First-principles data

CsRbTiBr6 (space group P312) by r2SCAN+rVV10 -> m_e* 10.00 m_e
trigonal Rb3SrZn2F9 (space group P-3m1, #164) by DFT (r2SCAN) -> m_e* 0.50 m_e
orthorhombic AuAsS (space group Pca21, #29) by r2SCAN+rVV10 -> m_e* 0.40 m_e
Rb3NaZn2F8 (space group P-3m1) by DFT (r2SCAN) -> m_e* 0.59 m_e
monoclinic C8H6N6NiZn (space group C2/c, #15) by r2SCAN+rVV10 -> m_e* 2.30 m_e
tetragonal K2HgSnTe4 (space group I-42m, #121) by r2SCAN+rVV10 -> m_e* 0.26 m_e
NaTlBeF4 (space group P21/m) by r2SCAN+rVV10 -> m_e* 1.10 m_e
Ba3Ga10GeO20 (space group C2/m) by DFT (r2SCAN) -> m_e* 0.34 m_e
trigonal PbMnBr6 (space group P-31m, #162) by r2SCAN+U+rVV10 -> m_e* 5.40 m_e
rhombohedral Tl2AgNp3O12 (space group R-3m, #166) by DFT (r2SCAN) -> m_e* 42.00 m_e
triclinic La2W2O9 by DFT (r2SCAN) -> m_e* 5.00 m_e
monoclinic KAgPS3 (space group C2/m, #12) by r2SCAN+rVV10 -> m_e* 0.39 m_e
monoclinic Na2CuMgF6 (space group P21/c, #14) by DFT (r2SCAN) -> m_e* 8.50 m_e
tetragonal RbKMnF4 (space group I4mm, #107) by r2SCAN+U -> m_e* 0.53 m_e
orthorhombic Cs2AgNbSe4 (space group Fddd, #70) by r2SCAN+rVV10 -> m_e* 3.30 m_e
triclinic TlMo2O2Cl7 (space group P-1, #2) by r2SCAN+U+rVV10 -> m_e* 37.00 m_e